Computed values

When YV2O6 (C2/m) is calculated with r2SCAN, the density ρ is 3.770 g cm⁻³, the mean NN distance is 1.805 Å, the a is 10.27 Å, the cell length b is 3.663 Å, the unit cell dimension c is 6.913 Å and the β (conventional cell) is 103.8 deg.
When triclinic AgSnCl3 (P1, No. 1) is calculated with MACE-MPA-0 (machine-learned potential), the mean atomic volume is 34.1 Å³/atom.
When Rb5AgAs2 (R-3m) is calculated with HSE06, the formation energy per atom is -0.35 eV/atom.
When tetragonal YLu2Hg3 (P4/mmm, No. 123) is calculated with PBEsol, the near-Fermi-level density of states (DOS, window half-width ≈ 0.2 eV) is 0.875 states/eV per atom.
When orthorhombic Rh5Cu3 (Cmmm, No. 65) is calculated with PBEsol, the near-Fermi-level density of states (DOS, window half-width ≈ 0.2 eV) is 1.343 states/eV per atom, the isotropic shear modulus μ (Hill approximation) is 93.07 GPa, the VRH-averaged elastic modulus E is 247.0 GPa, the ν_H is 0.327, the longitudinal sound velocity v_l (polycrystalline) is 5.639 km/s and the v_t (polycrystal) is 2.860 km/s.
We ran r2SCAN on orthorhombic CaVCrB6 (Imm2, No. 44) ((001)-plane biaxial strain: +1.6%) and found that its theoretical E_g is 0.00 eV.
We ran PET-OMAD-S (machine-learned potential) on CuAlSiTe4 (I-4) (-3% biaxial strain in the (001) plane) and found that its mean atomic volume is 27.7 Å³/atom.
We ran r2SCAN on rhombohedral Hf4Mo3 (R-3m, No. 166) (using the Nb4Mo3 cell parameters) and found that its near-Fermi-level density of states (DOS, window half-width ≈ 0.2 eV) is 1.163 states/eV per atom, its isotropic shear modulus μ (Hill approximation) is 50.00 GPa, its VRH-averaged elastic modulus E is 139.4 GPa, its stiffness matrix element C11 is 295.9 GPa, its stiffness matrix element C12 is 202.1 GPa and its stiffness matrix element C13 is 183.3 GPa.